Computed values

## AlAsO<sub>4</sub> (space group P2/c)
HSE06 hybrid DFT results
calculated band-gap energy: 4.7 eV

## V<sub>4</sub>BeSe<sub>8</sub> (space group F-43m)
r2SCAN meta-GGA results
largest atomic magnetic moment: 1.50 μ_B
saturation magnetic polarisation J<sub>s</sub>: 0.27 T
energy of the lowest non-ferromagnetic order relative to the ferromagnetic state: 10 meV per magnetic atom

## MoO<sub>2</sub>Cl<sub>2</sub> (space group Fmm2)
r2SCAN+rVV10 results
ρ: 3.17 g/cm³
E<sub>compound</sub> − E<sub>competing</sub> phases: -36 meV/atom
energy of cohesion: 4.52 eV/atom
expt.: MoO2Cl2 (phase not stated): density 3.31 g/cm³ (290 K)

## LiBO<sub>2</sub> (space group R-3m), gap: HSE06, wavelength: 589, thickness: 500
r2SCAN meta-GGA results
calculated Kane energy E<sub>P</sub> of the lowest direct interband transition: 0.00 eV

## RuMg<sub>2</sub>H<sub>4</sub> (space group Cmcm)
r2SCAN meta-GGA results
ρ: 3.67 g/cm³
E<sub>compound</sub> − E<sub>competing</sub> phases: -37 meV/atom
energy of cohesion: 3.12 eV/atom

## ordered Mg<sub>0.2</sub>Cd<sub>0.8</sub>Cu (space group P4/mmm)
r2SCAN meta-GGA results
red-green coordinate a* minus yellow-blue coordinate b*: 11

## VTiO<sub>3</sub> (space group R3c), temperature: 300
Boltzmann equation in r2SCAN results
remark: without scattering by spins
κ<sub>l</sub>,avg (300 K, phonon BTE, r2SCAN): 16.26 W m-1 K-1
lattice contribution to the thermal conductivity along the least conducting axis at 300 K, calculated by solving the BTE with the r²SCAN functional: 14.86 W m-1 K-1
lattice thermal conductivity anisotropy ratio κ<sub>max</sub>/κ<sub>min</sub> at 300 K (BTE, r2SCAN): 1.28

## BeGeN<sub>2</sub> (space group I-42d)
r2SCAN+rVV10 results
shear elastic modulus: 156 GPa
Young's modulus of elasticity: 375 GPa

## PtI<sub>2</sub> (space group Pnnm), temperature: 600, bands: hse06, carriers: electrons, doping: 19
r2SCAN's bands fitted to HSE06's (with spin-orbit coupling) results
bandgap of the input band structure (HSE06 with SOC): 1.94 eV

## rosiaite-type SrSb<sub>2</sub>O<sub>6</sub>(0001) surface
r2SCAN meta-GGA results
remark: may be polar
γ<sub>surf</sub>: 2.2 J/m²

## RhCo<sub>3</sub>O<sub>6</sub> (space group R3)
r2SCAN meta-GGA results
r2SCAN high-frequency relative permittivity: 13.22

## PbTl<sub>2</sub>S<sub>2</sub> (space group R-3m)
HSE06 hybrid DFT results
calculated band-gap energy: 0.5 eV

## ordered Ba<sub>0.5</sub>Sr<sub>0.5</sub>TiO<sub>3</sub> (space group Cm)
r2SCAN+rVV10 results
calculated band-gap energy: 2.5 eV
expt.: Ba0.5Sr0.5TiO3 (alloy, Pm-3m): optical gap 3.96 eV (film)

## Co<sub>2</sub>Sr<sub>2</sub>Ba<sub>3</sub>N<sub>4</sub> (space group P2<sub>1</sub>/c)
HSE06 hybrid DFT results
calculated band-gap energy: 0.9 eV

## ReCaB<sub>4</sub> (space group Pbam)
Meep, on r2SCAN with the gap of HSE06 results
dense-line contrast of the mask: 96.8 %
mask's best-focus shift between two pitches: 5.1 nm

## In<sub>4</sub>SbTe<sub>3</sub> (space group Pm-3m)
r2SCAN, from the optical spectrum results
Drude plasma energy ħω_p: 6.12 eV

## LaAl3Sn2O8 (space group Pn-3m)
TASK results
calculated offset of the lowest direct gap above the band gap from the TASK meta-GGA: 0.23 eV

## Ge<sub>3</sub>Te<sub>2</sub>Se (space group Cmc2<sub>1</sub>)
r2SCAN+rVV10 results
formation energy: -0.1 eV/atom

## Hf<sub>4</sub>CN<sub>3</sub> (space group Pmmm)
DFT (PBEsol) results
formation energy: -1.7 eV/atom

## Sr<sub>4</sub>SiBi<sub>4</sub> (space group P-43n)
HSE06 hybrid DFT results
calculated band-gap energy: 0.7 eV

## Ta2Pt2InGa (space group P-4m2), temperature: 300
HSE06 hybrid DFT results
κ<sub>L</sub> along c at 300 K (HSE06, phonon BTE): 17.03 W m-1 K-1

## PtTiO4 (space group I41md)
r2SCAN meta-GGA results
formation energy: -2.0 eV/atom

## PbPtSe3 (space group R-3)
r2SCAN+rVV10 results
r2SCAN-BTE phonon thermal conductivity at 300 K, maximised over all directions: 2.71 W m-1 K-1

## HfNS (space group P-3m1)
r2SCAN+rVV10 results
formation energy: -1.6 eV/atom